First-principles data

With r²SCAN+rVV10, we obtain for monoclinic C8H12N2NiO4S2 (P2_1) an exfoliation energy of 13.6 meV Å⁻², an E_exfoliation of 14 meV per atom, an exfoliation energy without layer relaxation of 17.4 meV Å⁻² and an IE (monolayer) of 5.17 eV.

Calculations on the (0001) rhombohedral NaTmS2 surface (R-3m) (terminated by half a plane of Na, with S beneath) with r2SCAN yield a surface relaxation Δz of the outer Na atoms (relative to the slab center, outward positive) of -0.42 Å.

Calculations on Ho at the Cd position (HoCd) in monoclinic CdPtGeO5 (C2/c) with HSE06 (remark: further charges may be stable; 4f levels left out) yield a charge-state transition level (+/0) referenced to the VBM of 1.88 eV and a donor ionization energy (+/0) of 0.48 eV.

Calculations on the (3-2-12) rhombohedral Sr6YGa(BO3)6 surface (R-3) (O-terminated, with O and 2 O beneath, from the bulk band edges) with HSE06 yield an E_vac − E_CBM of 0.59 eV.

Calculations on the (001) surface of LaAu (Pnma) (ending in LaAu over LaAu) with r2SCAN yield a work function Φ of 2.84 eV.

With r2SCAN, we obtain for the (101) tetragonal HfAu surface (P4/nmm) (terminated by half a plane of Hf, with Hf beneath) a work function Φ of 3.63 eV.

With r²SCAN with HSE06 band edges, we obtain for Sr on the Zn site (SrZn) in tetragonal SrZnAsF (P4/nmm) (in the growth limit that most favours this defect) a defect formation energy at mid-gap of 2.26 eV.

Calculations on the (100) surface of cubic antiperovskite Ca3GeO (Pm-3m) (ending in half a plane of Ca2O over CaGe, from the bulk band edges) with HSE06 (remark: The ionisation energy lies outside the usual range, so it may be wrong) yield a VBM depth below vacuum of 1.54 eV.

With HSE06, we obtain for the (01-1) triclinic Rb2Pb4O7 surface (P-1) (terminated by 2 Rb, with O beneath, from the bulk band edges) a VBM depth below vacuum of 4.21 eV.

With r²SCAN with HSE06 band edges, we obtain for Ga on the Sb site (GaSb) in tetragonal double perovskite Sr2GaSbO6 a number of unpaired electrons (q = +1) of 1, a number of unpaired electrons (q = 0) of 0.00, a number of unpaired electrons (q = -1) of 1 and a number of unpaired electrons (q = -2) of 0.00.

Calculations on the (111) surface of Zr2TiAl (Fm-3m) (ending in half a plane of Ti over Zr) with r2SCAN yield a directionally averaged tensile surface stress of 1.9 N/m.

With r²SCAN with HSE06 band edges, we obtain for N at the O position (NO) in monoclinic Ba2Bi2O5 (P2_1/c) (2a (0, 0, 0)) (remark: further charges may be stable) a charge-state transition level (3+/-) referenced to the VBM of 1.32 eV and a charge-state transition level (3+/-) under the CBM of 1.61 eV.

With r²SCAN+rVV10, we obtain for the (100) surface of Rb2CuBr3 (Pnma) (ending in Rb over Br and Br) an occupied surface-state energy relative to the VBM of 0.21 eV and a directionally averaged tensile surface stress of 0.1 N/m.

Calculations on the Hf–C complex (HfSi–CO) in α-quartz SiO2 (P3_221) with HSE06 yield a binding energy (positive = bound) for E_F = E_v + E_g/2 of -0.50 eV and a binding energy (positive = bound) for neutral pair from neutral constituents of -0.50 eV.

With r2SCAN, we obtain for the (100) cubic FeBe5 surface (F-43m) (terminated by 2 Be, with Fe beneath) a work function Φ of 4.84 eV.

With r2SCAN, we obtain for the (010) wurtz-stannite AgCd2GaS4 surface (Cd2S2-terminated, with GaS beneath) a surface relaxation Δz of the outer S atoms (relative to the slab center, outward positive) of 0.16 Å and a surface relaxation Δz of the outer Cd atoms (relative to the slab center, outward positive) of -0.63 Å.